According to r2SCAN+rVV10, C10H5FO3 (P-1, No. 2) has a shear modulus of 7.2 GPa, a Young's modulus of 18.9 GPa, a Poisson ratio of 0.30, a density of 1.74 g/cm³, a hydrostatic bulk modulus of 14.2 GPa and a universal anisotropy index of 7.8.